Task: estimate the DFT-PBE result for chromium mononitride (CrN) (No. 194).
Answer: formation energy -0.5 eV per atom
In the lab, CrN (Fm-3m) shows a formation enthalpy of -123.1 kJ/mol (298 K).